First-principles data

Mo<sub>3</sub>S<sub>4</sub>Se<sub>4</sub>W [No. 6] by revTPSS (remark: doubtful: it includes the strain energy of another functional's geometry) -> heat of formation -0.77 eV per atom
cubic perovskite HfO<sub>3</sub>Pb by DFT (PBE) -> heat of formation -2.47 eV per atom
CuNi<sub>2</sub>Sn [No. 38] by DFT-LDA (remark: doubtful: it includes the strain energy of another functional's geometry) -> heat of formation -0.13 eV per atom
Fe<sub>2</sub>LaO<sub>6</sub>Sb [No. 155] by DFT (r2SCAN) (remark: not the ground state; doubtful: it includes the strain energy of another functional's geometry) -> heat of formation -1.99 eV per atom
ZrNb3Si2C6 [P3m1] by DFT (r2SCAN) -> heat of formation -0.12 eV per atom
ordered Mg<sub>0.875</sub>Zn<sub>0.125</sub>S [No. 65] by DFT (PBEsol) -> heat of formation -1.37 eV per atom
ordered Cd<sub>0.4</sub>Zn<sub>0.6</sub>O [No. 160] by DFT (r2SCAN) (remark: doubtful: it includes the strain energy of another functional's geometry) -> heat of formation -1.40 eV per atom
ordered W<sub>0.25</sub>Mo<sub>0.75</sub>S<sub>2</sub> [No. 25] by rev-vdW-DF2 -> heat of formation -1.02 eV per atom
PdAs2O6 [P-31m] by MS2 (remark: doubtful: it includes the strain energy of another functional's geometry) -> heat of formation -1.07 eV per atom
ordered Si<sub>0.5</sub>Ge<sub>0.5</sub> [No. 44] by MACE-MPA-0 (machine-learned potential) -> heat of formation 0.01 eV per atom
CoF2 [P42/mnm] by DFT (r2SCAN) -> heat of formation -2.25 eV per atom [expt.: formation enthalpy -692 kJ/mol (single crystal, 298 K)]
HfO<sub>6</sub>Sr<sub>2</sub>Ti [No. 87] by DFT (PBE) -> heat of formation -3.29 eV per atom
Pt2Bi2Te5 [P-3m1] by MS2 (remark: doubtful: it includes the strain energy of another functional's geometry) -> heat of formation -0.24 eV per atom
CdZnS2 [P-4m2] by DFT-LDA -> heat of formation -0.77 eV per atom
O<sub>9</sub>Pb<sub>3</sub>Ti<sub>2</sub>Zr [No. 25] by r2SCAN+rVV10 -> heat of formation -2.65 eV per atom
ordered Ta<sub>0.8</sub>Nb<sub>0.2</sub>C [No. 139] by DFT (PBE) -> heat of formation -0.66 eV per atom